Within r2SCAN+rVV10, a 2D sheet of ordered WSe0.5Te1.5 [Cm] (2-layer slab) is found to have a cleavage energy of 0.38 J/m².
Within r2SCAN+D3(BJ), a 2D sheet of Hf2SnSe6 [C2/m] (thickness 1 layer) is found to have a cleavage energy of 0.31 J/m².
Within rVV10, a sheet of SnGe2Te3 [P3m1] (2 layers) is found to have a cleavage energy of 1.04 J/m².
A 2D sheet of ordered ZrS0.5Se1.5 [Pmn21] (thickness 1 layer) was studied in r2SCAN+rVV10, where its cleavage energy equals 0.28 J/m².
A 2D sheet of YBiO2I2 [P4mm] (3-layer slab) was studied in rVV10, where its cleavage energy equals 0.35 J/m².
A 2D sheet of PtTa2Se6 [C2/m] (2-layer slab) was studied in rVV10, where its cleavage energy equals 0.46 J/m².
A 2D sheet of ordered Hf0.5Zr0.5S1.25Te0.75 [Pm] (thickness 1 layer) was studied in r2SCAN+D3(BJ), where its cleavage energy equals 0.31 J/m².
Within HSE06+D3, a 2D sheet of ScSeCl [Pmmn] (3-layer slab) is found to have a cleavage energy of 0.19 J/m².
Within rVV10, a 2D sheet of PtPdTe3Se [P3m1] (thickness 1 layer) is found to have a cleavage energy of 0.85 J/m².
Within rVV10, a 2D sheet of VSnSSe3 [Pm] (thickness 1 layer) is found to have a cleavage energy of 0.40 J/m².
Within HSE06+D3, a sheet of CdAt2 [R-3m] (4 layers) is found to have a cleavage energy of 0.16 J/m².
Within r2SCAN+D3(BJ), a 2D sheet of ordered Hf0.5Zr0.5S0.5Se1.5 [Cm] (3-layer slab) is found to have a cleavage energy of 0.35 J/m².
A 2D sheet of gallium selenide [C2/m] (thickness 1 layer) was studied in r2SCAN+D3(BJ), where its cleavage energy equals 0.26 J/m².
Within rVV10, a 2D sheet of CrGaSe3 [P21/m] (thickness 1 layer) is found to have a cleavage energy of 0.33 J/m².
Within rVV10, a sheet of W2N3 [P63/mmc] (3 layers) is found to have a cleavage energy of 0.63 J/m².
Within PBEsol+D3(BJ), a sheet of InGeTe [R-3m] (1 layer) is found to have a cleavage energy of 0.56 J/m².